Computed values

BeScON (space group P3m1) by derived from r2SCAN and from AFQMC on cohesion (with the RPA's size correction) => AFQMC cohesive energy density 0.639 eV/Å³